rVV10 predicts that MoSbBi (I4/mmm, no. 139) (external pressure of 2 GPa) (remark: doubtful) has an average DOS within approximately ±0.2 eV of the Fermi level of 0.572 states/eV per atom. OFR2 predicts that MoTeS4 (P2/m) (+3% biaxial strain in the (100) plane) has an average DOS within approximately ±0.2 eV of the Fermi level of 0.222 states/eV per atom, a DOS spin polarization near E_F of 98.97 % and a max. atomic spin moment m_s of 1.818 Bohr magnetons. SCAN gives NbCo2Cu (Fm-3m, no. 225) (under biaxial strain of -0.75% in the (001) plane) an average DOS within approximately ±0.2 eV of the Fermi level of 0.316 states/eV per atom, an average electron speed at the Fermi level of 3.330 10⁵ m/s, an energy relative to the unstrained structure of 0.652 meV/atom and a mean in-plane normal stress in the tension-positive convention of -0.945 GPa. r2SCAN+SOC gives Nb3W2Mo (P2/m) (+2.25% uniaxial strain along [001]) an average DOS within approximately ±0.2 eV of the Fermi level of 0.634 states/eV per atom. HISS+SOC predicts that Ti2Cd (I4/mmm, no. 139) (constrained to the Ti2Ir lattice) has an average DOS within approximately ±0.2 eV of the Fermi level of 0.357 states/eV per atom and an average electron speed at the Fermi level of 5.535 10⁵ m/s. WC gives Cu5Bi (C2/m) an average DOS within approximately ±0.2 eV of the Fermi level of 0.292 states/eV per atom. optB88-vdW gives SrPt3P (I4mm, no. 107) an average DOS within approximately ±0.2 eV of the Fermi level of 0.717 states/eV per atom. PBEsol predicts that Sr2CuS3 (Immm) (on the lattice of Ba2CuS3) has an average DOS within approximately ±0.2 eV of the Fermi level of 0.123 states/eV per atom. TM gives TaNbNi (Fmmm, no. 69) an average DOS within approximately ±0.2 eV of the Fermi level of 1.063 states/eV per atom. LDA predicts that HfTiZn (P4/nmm, no. 129) has an average DOS within approximately ±0.2 eV of the Fermi level of 1.019 states/eV per atom. r²SCAN gives ZrZnGa (C2/m, no. 12) an average DOS within approximately ±0.2 eV of the Fermi level of 0.315 states/eV per atom, a free-carrier plasma energy averaged over all directions of 3.478 eV and a mean ρ_0 × λ over crystal directions of 21.40 10⁻¹⁶ Ω m². PBEsol predicts that YGa (Cmcm, no. 63) (constrained to the YSi lattice) has an average DOS within approximately ±0.2 eV of the Fermi level of 0.808 states/eV per atom and an average electron speed at the Fermi level of 3.079 10⁵ m/s.